Q: What does r²SCAN give for Zn2NaK3Ge2 (Pm, monoclinic)?
A: The Ge 4p orbital occupancy per atom is 4.1 and the Ge 4p-band center vs. VBM (occupied states) is -1.39 eV.

Q: What does r²SCAN give for Ga4Zn4Ag (I4/mmm, tetragonal)?
A: The Ag 4d orbital occupancy per atom is 9.8, the EF-referenced center of mass of the occupied Ag 4d partial DOS is -5.68 eV, the Zn 3d orbital occupancy per atom is 10, the EF-referenced center of mass of the occupied Zn 3d partial DOS is -7.90 eV, the Ga 4s orbital occupancy per atom is 1.4 and the EF-referenced center of mass of the occupied Ga 4s partial DOS is -6.01 eV.

Task: estimate the r²SCAN result for GaPtPdHf (F-43m, cubic).
Answer: Hf 5d orbital occupancy per atom 2.9, EF-referenced center of mass of the occupied Hf 5d partial DOS -3.58 eV, Pd 4d orbital occupancy per atom 9.3, EF-referenced center of mass of the occupied Pd 4d partial DOS -3.76 eV, Pt 5d orbital occupancy per atom 8.9 and EF-referenced center of mass of the occupied Pt 5d partial DOS -4.16 eV

Q: What does r²SCAN give for Ru5Ta2ScB2 (Cmmm, orthorhombic)?
A: The Sc 3d orbital occupancy per atom is 1.8, the EF-referenced center of mass of the occupied Sc 3d partial DOS is -2.02 eV, the Ta 5d orbital occupancy per atom is 3.7, the EF-referenced center of mass of the occupied Ta 5d partial DOS is -2.97 eV, the Ru 4d orbital occupancy per atom is 7.3 and the EF-referenced center of mass of the occupied Ru 4d partial DOS is -2.77 eV.